Computed values

According to DD-RSH-CAM, a substitutional Br impurity at the O site (Br_{O}) in ordered Hf0.5Zr0.5O2 (P21) (chemically ordered alloy, host site 2a with 2 Zr/1 Hf/1 O coordination, d_avg = 2.21 Å) has a shortest Br–Zr bond length, q = +1 of 2.46 Å, a Br displacement from the ideal lattice site, charge state +1 of 0.37 Å, a shortest Br–Zr bond length, q = 0 of 2.44 Å, a Br displacement from the ideal lattice site, charge state 0 of 0.31 Å, a shortest Br–Zr bond length, q = -1 of 2.49 Å and a Br displacement from the ideal lattice site, charge state -1 of 0.32 Å.